DFT results

hybrid DFT (HSE06) gives O vacancy with added F near the amorphous Al₂O₃/amorphous SiO₂ interface (0.6 Å into the amorphous Al2O3 from interface 1) (remark: one site in one model; a lower structure may be missing; includes a wider rearrangement of the stack; an unsure charge correction; not checked against measurements) an E_bind (> 0 if bound) relative to interstitial F 4.7 Å into amorphous SiO₂, E_F at VBM (a-Al₂O₃) of 4.74 eV.